DFT results

rutile magnesium fluoride, Ru<sub>i</sub> center by DD-RSH-CAM => nearest-neighbour Ru–F distance, charge state +5 1.81 angstrom, nearest-neighbour Ru–F distance, charge state +4 1.85 angstrom, nearest-neighbour Ru–F distance, charge state +3 1.93 angstrom, nearest-neighbour Ru–F distance, charge state +2 2.00 angstrom, nearest-neighbour Ru–F distance, charge state +1 2.03 angstrom, nearest-neighbour Ru–F distance, charge state 0 2.14 angstrom